formula  space group  case  functional  remark  result
Mn$_2$SnS$_4$  Cmmm, No. 65  ε$_{biax}$ = +2.4% in the (001) plane, all other strains zero  PET-OMat-S (machine-learned potential)  -  E$_{strain}$ 7.387 meV/atom; half-trace of the in-plane stress tensor (compression negative) 2.338 GPa
zinc metasilicate  Imm2, No. 44  (010) biaxial strain, ε = +2%  DFT-PBEsol  doubtful  E$_{strain}$ 10.62 meV/atom
InGaN2  P-4m2  +3% uniaxial strain along [001]  DFT-PBEsol  -  E$_{strain}$ 4.627 meV/atom; tension-positive uniaxial stress 3.995 GPa
TaWSe$_4$  -  ultrathin sheet, in-plane strain: +1.5%, biaxial  PET-OMAD-S (machine-learned potential)  -  E$_{strain}$ 5.534 meV/atom; mean in-plane stress (σ$_{xx}$ + σ$_{yy}$)/2 (negative in compression) 1.791 N/m
CdMnGeO$_4$  Imma, No. 74  ε$_{biax}$ = +2.4% in the (001) plane, all other strains zero  MACE-MPA-0 (machine-learned potential)  -  E$_{strain}$ 11.53 meV/atom; half-trace of the in-plane stress tensor (compression negative) 5.791 GPa
CdZn$_2$O$_3$  Cm, No. 8  uniaxially strained by +2.25% along [100]  DFT-PBE  -  E$_{strain}$ 1.762 meV/atom; tension-positive uniaxial stress 2.042 GPa
BaAlBO$_3$F$_2$  P$\bar{6}$2c, No. 190  (0001) biaxial strain, ε = -1%  PET-OMAD-S (machine-learned potential)  -  E$_{strain}$ 1.477 meV/atom; half-trace of the in-plane stress tensor (compression negative) -2.034 GPa
Sb2SeTe2  -  sheet, +0.5% biaxial strain in its plane  revPBE  -  E$_{strain}$ 0.145 meV/atom; mean in-plane stress (σ$_{xx}$ + σ$_{yy}$)/2 (negative in compression) 0.364 N/m
ordered Si$_{0.5}$Sn$_{0.5}$  Pmma, No. 51  (001) biaxial strain, ε = -1.6%  DFT-PBEsol  -  E$_{strain}$ 4.883 meV/atom; half-trace of the in-plane stress tensor (compression negative) -1.766 GPa
PbGe$_5$  C2/m, No. 12  uniaxially strained by +1.5% along [100]  DFT-PBE  doubtful  E$_{strain}$ 1.398 meV/atom
calcium chloride  -  ultrathin sheet, +1.5% in-plane uniaxial strain perpendicular to the shortest lattice vector  SevenNet-l3i5 (machine-learned potential)  -  E$_{strain}$ 0.772 meV/atom; uniaxial stress (tension positive) 0.332 N/m
ordered In$_{0.25}$Ga$_{0.25}$Al$_{0.5}$Sb  P3m1, No. 156  (0001) biaxial strain, ε = -2%  PET-MAD-S 1.6 (machine-learned potential)  -  E$_{strain}$ 8.496 meV/atom; half-trace of the in-plane stress tensor (compression negative) -2.260 GPa